Simulation summary

## slab model of the tetragonal Hf₀.₅Zr₀.₅O₂ (100) surface (P42/nmc, free-standing, 8 cation layers), Miller indices w.r.t. a = 3.6, b = 3.6, c = 5.2 Å, alternating Hf/Zr planes, 1×(3O→2N) per face, 37 Å² cell
r2SCAN+rVV10 results
remark: not checked against measurements; it may have no barrier to the lower form; only metastable
mean bond length of nitrogen with 3 cation neighbours on the face of lower vacuum level E_vac: 2.14 Å
avg. N Bader charge (bound to 3 cations, lower-E_vac face): -1.75 e
mean bond length of oxygen with 3 cation neighbours on the face of lower vacuum level E_vac: 2.11 Å
avg. O Bader charge (bound to 3 cations, lower-E_vac face): -1.32 e